Sr₃Ca (111) (Pm3̄m, cubic), film thickness 10.2 Å | PW91 | surface energy γ 0.50 J/m^2
ZrHgS₃ (112̄0) (R3̄c, rhombohedral), film thickness 6.6 Å | MACE-MPA-0 (machine-learned potential) | surface energy γ 0.24 J/m^2
AlGaCo₂ (110) (P4/mmm, tetragonal), film thickness 6.0 Å | MACE-MPA-0 (machine-learned potential) | surface energy γ 1.76 J/m^2
ε-FeSi-type NiSi (001), film thickness 4.5 Å | MACE-MPA-0 (machine-learned potential) | surface energy γ 1.18 J/m^2
CuPt-ordered InGaAs2 (R3m), (11-20) surface, 8.3 Å film | PET-OMat-S+D3(BJ) (machine-learned potential) | surface energy γ 0.67 J/m^2
hcp Fe (112̄0), film thickness 6.1 Å | EAM (force field) | surface energy γ 1.71 J/m^2; vs lab value: Fe (Im-3m): mean surface energy 2 J/m²
FeNi3ZnAl3 (P4mm), (110) surface, 8.3 Å film | PBE | surface energy γ 1.68 J/m^2
In₅P₂AsSb₂ (112̄0) (R3m, rhombohedral), film thickness 8.7 Å | MACE-MPA-0+D3(BJ) (machine-learned potential) | surface energy γ 0.58 J/m^2